Simulation summary

Crystal & Space group & System & Theory & ω_harm [cm⁻¹] \\
\hline
2H-tungsten(IV) selenide & P63/mmc & complex of a hydrogen interstitial defect and a nitrogen substitutional on selenium, 2H polytype, at the measured lattice, charge 0, C3v symmetry, local vibrational mode: the 3rd highest of 5 & PBEsol & 579 \\